Computed values

| formula | case | functional | remark | stable defect charge at E<sub>F</sub> − E<sub>V</sub> = 0, with E<sub>V</sub> that of a-InGaZnO<sub>4</sub> [e] | equilibrium defect charge in the n-type limit, E<sub>F</sub> = E<sub>C</sub> of amorphous InGaZnO<sub>4</sub> [e] |
|---|---|---|---|---|---|
| a-SiO<sub>2</sub>/a-InGaZnO<sub>4</sub> interface with a nearby oxygen vacancy | 0.1 Å into the a-SiO<sub>2</sub> from interface 2 | DFT-r2SCAN | one site in one model; shallow levels aren't counted; a nearby site is lower; a lower state of another sort isn't counted | 2 | 0.00 |